Computed values

BPSG with an atomic ratio B:P:Si = 3:2:14 (modeled as Si28B6P4O75), reaction B-O + H2S → B-SH + H-O of one molecule with one B-O bond, one typical scissile bond of 1.36 Å, first coordination shell of the attacked B: 3 O, of the leaving O: 1 B and 1 Si subtending 137° | rev-vdW-DF2 on r2SCAN+rVV10 geometries (remark: not checked against measurements; the glass is a bond-switching model) | energy of the molecular precursor state relative to the gas-phase molecule plus the empty glass 0.20 eV
amorphous SiOCN (hydrogen content 11 at.%, cell composition Si40O40N18C10H14), reaction Si-O + HBr → Si-Br + H-O of one molecule with one Si-O bond, local geometry of one site selected for a low transition state: Si–O 1.63 Å, Si–O–Si 156°, 4 O nearest neighbours at the attacked Si, 2 Si at the leaving O | r2SCAN+rVV10 (remark: not checked against measurements; the glass is a bond-switching model) | energy of the molecular precursor state relative to the gas-phase molecule plus the empty glass -0.60 eV
porous organosilica glass (SiCOH) with Me/Si = 2/3 (simulation cell: Si27C18O45H54), reaction Si-O + H2S → Si-SH + H-O of one molecule with one Si-O bond, single site chosen for low product energy, bond length: 1.63 Å, attacked Si coordination: 3 O + 1 C, leaving O coordination: 2 Si, bond angle at that O: 151° | r2SCAN on r2SCAN+rVV10 geometries (remark: not checked against measurements; the glass is a bond-switching model) | energy of the molecular precursor state relative to the gas-phase molecule plus the empty glass -0.19 eV
non-crystalline ZnSnO3, reaction Zn-O + H2O → Zn-OH + H-O of one molecule with one Zn-O bond, at one typical 2.06 Å bond of the attacked ZnO5 unit, leaving-group O attached to 2 Sn and 2 Zn, its other bonds at 104°, 109° and 110° to this one | r2SCAN on r2SCAN+rVV10 geometries (remark: not checked against measurements; a learned potential made the glass; other bonds change too; the search is unsure in glasses with a metal; the energy may include a settling of the glass) | energy of the molecular precursor state relative to the gas-phase molecule plus the empty glass 1.19 eV
non-crystalline AlN, reaction Al-N + H2S → Al-SH + H-N of one molecule with one Al-N bond, one Al–N bond (1.84 Å, chosen for a low saddle-point energy), Al under attack 4-fold coordinated by N, leaving N 4-fold by Al at 87°, 119° and 125° to the bond | PBE0-D3(BJ) on r2SCAN+rVV10 geometries (remark: not checked against measurements; a learned potential made the glass; other bonds change too; the search is unsure in glasses with a metal) | energy of the molecular precursor state relative to the gas-phase molecule plus the empty glass 0.78 eV
H-free amorphous silicon oxycarbide with 9 at.% C (Si42C10O64 model), reaction Si-C + HCl → Si-Cl + H-C of one molecule with one Si-C bond, one 1.97 Å bond chosen for a low-energy saddle point, first shell 2 O + 2 C around the attacked Si and 4 Si around the leaving C, whose remaining bonds make angles of 84°, 104° and 129° with that bond | r2SCAN+rVV10 (remark: not checked against measurements; the glass is a bond-switching model) | energy of the molecular precursor state relative to the gas-phase molecule plus the empty glass -0.34 eV
hydrogenated amorphous silicon carbonitride (SiCN:H) with 21% H (modelled as Si46N32C26H28), reaction Si-N + HCl → Si-Cl + H-N of one molecule with one Si-N bond, at one 1.79 Å bond picked for a low product, with the attacked Si bonded to 1 H and 3 N, and the leaving N to 3 Si at angles of 89° and 120° to the bond | rev-vdW-DF2 on r2SCAN+rVV10 geometries (remark: not checked against measurements; the glass is a bond-switching model; this glass's gap and easiest reactions may be those of defects) | energy of the molecular precursor state relative to the gas-phase molecule plus the empty glass -0.59 eV
amorphous GeSe, reaction Ge-Se + H2 → Ge-H + H-Se of one molecule with one Ge-Se bond, at one 2.4 Å bond picked for a low product, with the attacked Ge bonded to 4 Se, and the leaving Se to 2 Ge at an angle of 94° to the bond | r2SCAN+rVV10 (remark: not checked against measurements; a learned potential made the glass) | energy of the molecular precursor state relative to the gas-phase molecule plus the empty glass 0.18 eV
hydrogenated amorphous silicon carbide (SiC:H) with 42% H (modelled as Si40C44H60), reaction Si-H + HBr → Si-Br + H2 of one molecule with one Si-H bond, at one 1.49 Å bond picked for a low transition state, with the attacked Si bonded to 1 H and 3 C, and the leaving H to 1 Si | rev-vdW-DF2 on r2SCAN+rVV10 geometries (remark: not checked against measurements; the glass is a bond-switching model) | energy of the molecular precursor state relative to the gas-phase molecule plus the empty glass 0.04 eV
non-crystalline SrTiO3, reaction Ti-O + NH3 → Ti-NH2 + H-O of one molecule with one Ti-O bond, at one 1.92 Å bond picked as typical, with the attacked Ti bonded to 5 O, and the leaving O to 3 Ti and 2 Sr at angles of 84°, 92°, 102° and 114° to the bond | r2SCAN on r2SCAN+rVV10 geometries (remark: not checked against measurements; a learned potential made the glass; other bonds change too; the search is unsure in glasses with a metal) | energy of the molecular precursor state relative to the gas-phase molecule plus the empty glass 1.19 eV
amorphous Na2Si2O5, reaction Na-O + NH3 → Na-NH2 + H-O of one molecule with one Na-O bond, at one 2.28 Å bond picked as typical, with the attacked Na bonded to 5 O, and the leaving O to 1 Si and 3 Na at angles of 86°, 99° and 134° to the bond | r2SCAN on r2SCAN+rVV10 geometries (remark: not checked against measurements; a learned potential made the glass; other bonds change too; the search is unsure in glasses with a metal; includes a lasting rearrangement of the glass) | energy of the molecular precursor state relative to the gas-phase molecule plus the empty glass 0.31 eV
non-crystalline TiO2, reaction Ti-O + CH3OH → Ti-OCH3 + H-O of one molecule with one Ti-O bond, at a typical 1.95 Å bond making Ti–O–Ti angles of 107° and 135°, target Ti bonded to 6 O, leaving O to 3 Ti | r2SCAN on r2SCAN+rVV10 geometries (remark: not checked against measurements; a learned potential made the glass; other bonds change too; the search is unsure in glasses with a metal) | energy of the molecular precursor state relative to the gas-phase molecule plus the empty glass 3.31 eV